{"formula": "Ag2Zn4AlGaO8", "sg": "Amm2", "xc": "PBEsol+D3(BJ)", "remark": "doubtful: it includes the strain energy of another functional's geometry", "ΔE_mix vs. I-42m AgZn2AlO4 and I-42m AgZn2GaO4 [meV/atom]": 1.351}